Simulation summary

compound  symmetry  case  functional  remark  result  lab value
rhombohedral AlF3  #146  -  HSE06  -  calculated band gap 8.61 eV  AlF3 (R-3c): band gap 11.0 eV (approximate value)
Sr2Ge2Si  Fmmm  -  r²SCAN  -  volume 27.5 Å³ per atom  -
orthorhombic CoPd  #63  -  r²SCAN  -  formation energy 0.03 eV per atom  -
monoclinic AgCu3Ni2Ge2S8  #3  double counting: fixed, bands: r2scan, kelvin: 600  r²SCAN+DMFT at 600 K with a fixed double counting  -  magnetic ions' share of the states at the poorer edge of the gap by DMFT, taken as 0 if there is no gap or a wide band sets it 0.00 %  -
cubic YAs  #216  -  HSE06  -  calculated band gap 2.28 eV  -
orthorhombic Ti4CuO2 (011)  #63  -  r²SCAN  -  surface energy 2.01 J/m²  -
MnGa  P21  (201) surface  r²SCAN  perhaps lowered by a distortion  surface energy 1.04 J/m²  -
monoclinic YCuNiS4  #6  -  r²SCAN+rVV10  -  volume 17.6 Å³ per atom  -
monoclinic BiGeSe4  #14  -  r²SCAN+rVV10  -  formation energy -0.29 eV per atom  -
Y3ZrP4  R-3m  -  r²SCAN  -  density 4.63 g/cm³; energy above competing phases 9 meV/atom; cohesive energy 5.73 eV/atom; states at Fermi level 0.20 per eV per atom  -
orthorhombic ZrReB4  #65  -  r²SCAN  -  bulk modulus 279 GPa  -
tetragonal Ni9Ge  #83  -  PBEsol  -  shear modulus 89 GPa; Young's modulus 235 GPa  -